Calculated properties

According to PET-OMat-S (machine-learned potential), a neutral Ge vacancy (V_{Ge}) (site 1 of 14) in ordered Ge₀.₈₇₅Si₀.₁₂₅ (space group Pm) (32-atom cell, Si-rich) has a ΔEf of 2.91 eV. At the DFT-r2SCAN level, a neutral As vacancy (next to 1 Al and 3 Ga) in Ga4AlAs3Sb2 (space group Cm) (30-atom cell, from the pure elements) (remark: doubtful) shows a ΔEf of 3.75 eV. At the MS-PBEl level, a neutral P vacancy (V_{P}) in Cd₂RaP₂ (space group I4/mmm) (25-atom cell, from the pure elements) shows a ΔEf of 1.63 eV. At the DFT-PBEsol level, a neutral H vacancy (V_{H}) (next to 1 S) in Cs₂H₂SSe (space group P1) (36-atom cell, from the pure elements) shows a ΔEf of 1.36 eV. At the PET-OMat-S (machine-learned potential) level, a neutral Se vacancy (V_{Se}) (site 2 of 4) in SnCrRbSe₄ (space group Pm) (28-atom cell, from the pure elements) (remark: doubtful: the cells may differ in a second way, such as a distortion that only some of them made, so their differences needn't come from the stated change) shows a ΔEf of 1.26 eV. At the optPBE-vdW level, a neutral Ti vacancy (14-fold site) in Ti3IrO (space group I4/mcm) (30-atom cell, from the pure elements) (remark: doubtful: it includes the strain energy of another functional's geometry) shows a ΔEf of 1.66 eV. According to DFT-PBEsol, a neutral Cu vacancy (V_{Cu}) in Cu₄CsS₃ (space group P4/mmm) (32-atom cell, from the pure elements) has a ΔEf of 0.39 eV. At the DFT (LDA) level, a neutral Ga vacancy (V_{Ga}) (next to 2 As and 2 Sb) in Ga₃In₂As₄Sb (space group Cm) (30-atom cell, from the pure elements) (remark: doubtful: it includes the strain energy of another functional's geometry) shows a ΔEf of 2.83 eV.